MgCd3S3Se (space group Fmm2)
functional: WC
remark: doubtful: it includes the strain energy of another functional's geometry
energy relative to the ordered Pmmm structure: -2.584 meV/atom

CoPd₂PtTe₆ (space group R3̄, no. 148), 0.5 GPa
functional: MACE-MPA-0 (machine-learned potential)
average volume per atom: 24 Å3/atom

WTi₂Se₆ (space group P3̄1m, no. 162)
functional: SCAN
D(E) averaged from about 0.2 eV below to about 0.2 eV above E_F: 0.203 states/eV per atom
spin polarisation in the vicinity of the Fermi level: 79.05 %
max. atomic spin moment m_s: 1.551 μ_B

CdAlPS (space group R3m, no. 160)
functional: OFR2
average volume per atom: 22 Å3/atom